DFT results

the reactant complex of the gas-phase ligand exchange Cu(P(CH3)3)(acac) + Zn(C2H5)2 → Cu(P(CH3)3)(C2H5) + Zn(C2H5)(acac), singlet; acac: acetylacetonate by ωB97M-V//ωB97X-D3(BJ) (remark: not checked against measurements) → enthalpy at 298 K with respect to the infinitely separated reactants -67.8 kJ/mol
the product complex of the gas-phase ligand exchange Ti(CH3)2I2 + Al(CH3)3 → Ti(CH3)3I + Al(CH3)2I, singlet by PBE0-D3(BJ)//ωB97X-D3(BJ) (remark: not checked against measurements) → enthalpy at 298 K with respect to the infinitely separated reactants -47.2 kJ/mol